We ran r2SCAN on an O–P defect pair (O_i–P_Si) in quartz (silicon dioxide) in P3221, #154 (charge +1, C1 symmetry, atom: the defect's O, with 1 O and 1 P as neighbours) and found that its ω_E (stiffest axis, all other atoms clamped) is 840 cm-1, its single-atom vibrational frequency along the axis of intermediate stiffness with all other atoms frozen is 654 cm-1 and its lowest principal Einstein frequency of the atom with the rest of the lattice held fixed is 318 cm-1.
We ran r2SCAN on a C–In defect pair (C_i–In_Si) in silicon-I (charge -1, Cs symmetry, atom: the defect's C, with 3 Si as neighbours) and found that its ω_E (stiffest axis, all other atoms clamped) is 1014 cm-1, its single-atom vibrational frequency along the axis of intermediate stiffness with all other atoms frozen is 702 cm-1 and its lowest principal Einstein frequency of the atom with the rest of the lattice held fixed is 198 cm-1.
When an O–B defect pair (O_C–B_C) in 4H-silicon carbide (4H polytype, charge -1, C1 symmetry, atom: the defect's O, with 2 Si as neighbours) is calculated with RPBE at r2SCAN's lattice, the ω_E (stiffest axis, all other atoms clamped) is 783 cm-1.
When an O–O defect pair (O_i–O_i) in beta-silicon nitride in P63/m, #176 (charge -2, C1 symmetry, atom: the defect's O with the longer distance to its nearest Si, with 3 Si as neighbours) is calculated with r2SCAN (remark: the defect has a further local mode, which wasn't calculated), the ω_E (stiffest axis, all other atoms clamped) is 931 cm-1, the single-atom vibrational frequency along the axis of intermediate stiffness with all other atoms frozen is 578 cm-1 and the lowest principal Einstein frequency of the atom with the rest of the lattice held fixed is 491 cm-1.
We ran HSE06 at r2SCAN's lattice on a vacancy–N defect pair (V_O–N_O) in monoclinic hafnium dioxide (charge +3, at a 3-fold site of O, C1 symmetry, atom: the defect's N, with 1 O and 3 Hf as neighbours) and found that its ω_E (stiffest axis, all other atoms clamped) is 679 cm-1.